Computed values

Task: estimate the optB88-vdW on rev-vdW-DF2 geometries result for an ordered monolayer of the thiol C7H8S (R-SH → RS* + ½ H2, R = benzyl) on bare Cu(111) substrate (5.21 molecules per nm², 2 per cell) (remark: not checked against measurements; without the metal adatoms that real thiolates bind).
Answer: reaction energy per molecule (from the uncoated surface and the gas, negative if favourable) -1.40 eV